DFT results

## Si(111) with a full layer of F, one on each top Si atom, etch step F2(g) → F (on a further Si) + F (on its neighbour Si and a further Si), with the surface's Si-Si parted (the first reaction of F2 near the Si-Si back bond of (*Si)2SiF2; once the site has reacted with 1 F2), 1.15 nm² cell
transition-state theory on HSE06-D3(BJ)//r2SCAN+rVV10 results
remark: r2SCAN+rVV10 missed its lab check on barriers; a lower path may exist; an adsorbed atom starts beneath the surface; another bond may react more easily
log10 of the gas-surface reaction rate per open site in s⁻¹ at 1 Torr and 25 °C, gas phase as the initial state: -2.5
log10 of the gas-surface reaction rate per open site in s⁻¹ at 1 Torr and 250 °C, gas phase as the initial state: 0.1
log10 of the gas-surface reaction rate per open site in s⁻¹ at 1 Torr and 600 °C, gas phase as the initial state: 1.6

## OH-terminated SiO₂(101) (α-cristobalite, single silanols, 4.9 OH nm⁻²), etch step (*O)2TiF2 + H2O(g) → (*O)TiF2(OH) + *OH (H2O breaking the Ti-O back bond; once the site has reacted with 1 HF; Ti in place of the reacting Si atom; the site also has a dative bond to *OH), 1.63 nm² cell
transition-state theory on r2SCAN+rVV10 results
remark: this method missed its lab check on barriers
log10 of the elementary-step rate per free surface site in s⁻¹ from the gas at p = 1 Torr and T = 250 °C: -0.3
log10 of the elementary-step rate per free surface site in s⁻¹ from the gas at p = 1 Torr and T = 600 °C: 0.6
log10 of the rate constant in s⁻¹ for reaction from the adsorbed state at 25 °C: -3.0
log10 of the rate constant in s⁻¹ for reaction from the adsorbed state at 250 °C: 3.5
log10 of the rate constant in s⁻¹ for reaction from the adsorbed state at 600 °C: 7.0

## otherwise H-saturated Si(110), reaction Si2H6(g) → SiH3* + SiH3* (dissociative adsorption; SiH3 goes to the Ge atom and SiH3 to the Si atom) at two bonded surface atoms (bare Si and bare Ge), 1.25 nm² cell
transition-state theory on rev-vdW-DF2//r2SCAN+rVV10 results
remark: r2SCAN+rVV10 missed its lab check on barriers
common logarithm of the barrier-crossing frequency per free site, in s⁻¹, from the gas at 1 Torr and 400 °C: -0.2
common logarithm of the barrier-crossing frequency per free site, in s⁻¹, from the gas at 1 Torr and 600 °C: 0.2
common logarithm of the barrier-crossing frequency per free site, in s⁻¹, from the gas at 1 Torr and 800 °C: 0.5
common logarithm of the barrier-crossing frequency per free site, in s⁻¹, from the gas at 1 Torr and 1000 °C: 0.7
log10 of the rate constant in s⁻¹ from the adsorbed state at 400 °C: 7.9
log10 of the rate constant in s⁻¹ from the adsorbed state at 600 °C: 8.8

## H-covered Ge(001)-2×1, reaction BCl3(g) + H* → BCl2* + HCl(g) (exchange with a surface group; the two bonds swap partners) at a surface Ge atom, 2.56 nm² cell
transition-state theory on r2SCAN+rVV10 results
remark: not checked against measurements
common logarithm of the barrier-crossing frequency per free site, in s⁻¹, from the gas at 1 Torr and 300 °C: -7.3
common logarithm of the barrier-crossing frequency per free site, in s⁻¹, from the gas at 1 Torr and 400 °C: -5.8
common logarithm of the barrier-crossing frequency per free site, in s⁻¹, from the gas at 1 Torr and 500 °C: -4.7
log10 of the rate constant in s⁻¹ from the adsorbed state at 300 °C: 1.7
log10 of the rate constant in s⁻¹ from the adsorbed state at 400 °C: 3.5
log10 of the rate constant in s⁻¹ from the adsorbed state at 500 °C: 4.7

## adsorbate-free β-Si₃N₄(0001), etch step CH3Cl(g) → CH3 (on 1 N) + Cl (on 1 Si) (CH3Cl breaking its C-Cl bond), 1.50 nm² cell
transition-state theory on rev-vdW-DF2//r2SCAN+rVV10 results
remark: not checked against measurements; the surface is metastable, as it has a lower form
log10 of the gas-surface reaction rate per open site in s⁻¹ at 1 Torr and 250 °C, gas phase as the initial state: 1.8
log10 of the gas-surface reaction rate per open site in s⁻¹ at 1 Torr and 600 °C, gas phase as the initial state: 1.7
log10 of the rate constant (s⁻¹) from the adsorbed state at 25 °C: -2.6
log10 of the rate constant (s⁻¹) from the adsorbed state at 250 °C: 3.7
log10 of the rate constant (s⁻¹) from the adsorbed state at 600 °C: 7.1